orthorhombic diantimony trisulfide, Ru substitutional on Sb (Ru_Sb), on the 4c site with 5 S neighbours at a mean 2.70 Å
functional: DFT-HSE06
remark: this charge state isn't settled
distance between Ru and its nearest neighbor S in the -1 charge state: 2.25 angstrom
off-center distance of the Ru dopant, charge state -1: 0.30 angstrom
distance between Ru and its nearest neighbor S in the -3 charge state: 2.33 angstrom
off-center distance of the Ru dopant, charge state -3: 0.36 angstrom